DFT results

At the PBEsol with spin-orbit coupling level, monolayer SnSiSeTe in the SnS structure (Si, Se above, Sn, Te below) (optimized from a polar starting geometry) (remark: not checked against measurements; another form is lower than the polar one) shows an E<sub>VBM</sub> referred to the vacuum level above, on the Γ–X path at 0.76 of its length from Γ of -4.609 eV and a CBM energy at 0.90 of the distance from Γ to Y, referenced to the top-surface vacuum level of -4.159 eV. According to HSE06 on r2SCAN+rVV10 geometries, a bilayer of GaSe-type GaInS2 (S-Ga-In-S from the bottom) on HfSe2 in AbC BccB stacking (stacking sequence read from the bottom up, capital letters denote anions, lattice-matched by strain) (remark: not checked against measurements) has a Γ-point valence band edge referenced to the upper vacuum level of -6.462 eV, a contribution of layer 1 from the bottom to the valence band maximum of 100 %, a contribution of layer 2 from the bottom to the valence band maximum of 0.00 %, a conduction band edge at M with respect to the vacuum level above the slab of -5.259 eV, a layer 1 character of the conduction-band minimum (bottom layer = 1) of 100 % and a layer 2 character of the conduction-band minimum (bottom layer = 1) of 0.00 %. According to r2SCAN+rVV10, a SnSSe (Se-Sn-S from the bottom) on ZrSe<sub>2</sub> bilayer in AbC AbC stacking (stacking sequence read from the bottom up, capital letters denote anions, lattice-matched by strain) (remark: not checked against measurements) has a Γ-point valence band edge referenced to the upper vacuum level of -6.222 eV, a contribution of layer 1 from the bottom to the valence band maximum of 99 %, a contribution of layer 2 from the bottom to the valence band maximum of 1 %, a conduction band edge at M with respect to the vacuum level above the slab of -5.563 eV, a layer 1 character of the conduction-band minimum (bottom layer = 1) of 70 % and a layer 2 character of the conduction-band minimum (bottom layer = 1) of 30 %. At the LDA level, a bilayer of GaSe-type Ga2SSe (Se-Ga-Ga-S from the bottom) on GaSe in AbbA CbbC stacking (stacking sequence read from the bottom up, capital letters denote anions, lattice-matched by strain) (remark: not checked against measurements) shows an E<sub>VBM</sub> − E<sub>vac</sub> (top side) of -5.878 eV and a CBM energy referenced to the top-surface vacuum level of -4.223 eV. At the r2SCAN+rVV10 level, a single GaSe-type InS layer on a single SnSe<sub>2</sub> layer in antiparallel orientation and AbC BaaB registry (stacking sequence read from the bottom up, capital letters denote anions, lattice-matched by strain) (remark: not checked against measurements) shows an E<sub>VBM</sub> − E<sub>vac</sub>(top) at 0.25 of the way from Γ to M of -6.419 eV, a contribution of layer 1 from the bottom to the valence band maximum of 100 %, a contribution of layer 2 from the bottom to the valence band maximum of 0.00 %, a conduction band edge at M with respect to the vacuum level above the slab of -5.328 eV, a layer 1 character of the conduction-band minimum (bottom layer = 1) of 98 % and a layer 2 character of the conduction-band minimum (bottom layer = 1) of 2 %. At the HSE06 on r2SCAN+rVV10 geometries level, 1L MgCl<sub>2</sub> on 1L ZrS<sub>2</sub> in parallel orientation with AbC BcA registry (stacking sequence read from the bottom up, capital letters denote anions, lattice-matched by strain) (remark: not checked against measurements) shows a Γ-point valence band edge referenced to the upper vacuum level of -7.025 eV, a contribution of layer 1 from the bottom to the valence band maximum of 100 %, a contribution of layer 2 from the bottom to the valence band maximum of 0.00 %, a conduction band edge at M with respect to the vacuum level above the slab of -5.087 eV, a layer 1 character of the conduction-band minimum (bottom layer = 1) of 100 % and a layer 2 character of the conduction-band minimum (bottom layer = 1) of 0.00 %. According to rev-vdW-DF2 with spin-orbit coupling, a parallel bilayer of H-WTe2 on PtS2 in AbC BcB stacking (stacking sequence read from the bottom up, capital letters denote anions, lattice-matched by strain) (remark: not checked against measurements) has a valence band maximum at the K point with respect to the top-surface vacuum level of -4.691 eV, a contribution of layer 1 from the bottom to the valence band maximum of 7 %, a contribution of layer 2 from the bottom to the valence band maximum of 93 %, a CBM energy at 0.70 of the distance from Γ to K, referenced to the top-surface vacuum level of -4.406 eV, a layer 1 character of the conduction-band minimum (bottom layer = 1) of 90 % and a layer 2 character of the conduction-band minimum (bottom layer = 1) of 10 %. According to PBEsol, an SnS-type monolayer of SnSiSe2 (Si and Se above, Sn and Se below) (relaxed from a polar start) (remark: not checked against measurements; another form is lower than the polar one) has an E<sub>VBM</sub> − E<sub>vac</sub> (top side) of -4.673 eV and a CBM energy referenced to the top-surface vacuum level of -4.148 eV. According to rev-vdW-DF2, a 6-layer stack of BN in Ab Ca Ab Bc Ab Bc stacking (stacking written from the bottom layer up, anion sites capitalized) (remark: not checked against measurements) has an E<sub>VBM</sub> − E<sub>vac</sub> (top side) of -5.810 eV and a CBM energy referenced to the top-surface vacuum level of -1.641 eV. At the r2SCAN+rVV10 level, an SnS-type monolayer of SnSiSSe (Si and S above, Sn and Se below) (relaxed from a polar start) (remark: not checked against measurements; another form is lower than the polar one) shows a Γ-point valence band edge referenced to the upper vacuum level of -5.680 eV and an Y-point conduction-band minimum (CBM) measured from the upper-surface vacuum level of -4.754 eV. According to LDA, an antiparallel-stacked heterobilayer of MgBr<sub>2</sub> atop GaSe with the stacking sequence AbbA CbA (stacking sequence read from the bottom up, capital letters denote anions, lattice-matched by strain) (remark: not checked against measurements) has an E<sub>VBM</sub> − E<sub>vac</sub> (top side) of -5.789 eV and a CBM energy referenced to the top-surface vacuum level of -3.795 eV. According to r2SCAN+rVV10, a two-layer slab of CdI<sub>2</sub>-type CaCl<sub>2</sub> stacked parallel as AbC AbC (stacking written from the bottom layer up, anion sites capitalized) (remark: not checked against measurements) has a valence band maximum with respect to the top-side vacuum level, at 0.19 of the Γ→K distance of -8.420 eV, a contribution of layer 1 from the bottom to the valence band maximum of 50 %, a contribution of layer 2 from the bottom to the valence band maximum of 50 %, a conduction band edge at M with respect to the vacuum level above the slab of -2.331 eV, a layer 1 character of the conduction-band minimum (bottom layer = 1) of 50 % and a layer 2 character of the conduction-band minimum (bottom layer = 1) of 50 %.